[DFT (PBE)] CeP (space group Fm-3m): formation energy = -1.52 eV per atom
[DFT (r2SCAN)] Ba1 Ge4 Pd4 (space group I422, tetragonal): formation energy = -0.49 eV per atom
[DFT (r2SCAN)] NbVCN (space group R3m): formation energy = -0.86 eV per atom
[DFT (r2SCAN)] Ba3MoB2O9 (space group P1): magnetic moment = 0.00 μB per atom
[hybrid DFT (HSE06)] Mo1 Nb1 O6 Sr2 (space group P2_1/c, monoclinic): calculated band gap = 1.12 eV
[r²SCAN+rVV10] AlPO4-34 (space group R-3, rhombohedral): magnetic moment = 0.00 μB per atom
[DFT (PBEsol)] NiRh2Ir (space group I-4m2): volume = 12.9 Å³ per atom
[r²SCAN+rVV10] Ag1 As1 Se1 (space group Pnma, orthorhombic): formation energy = -0.06 eV per atom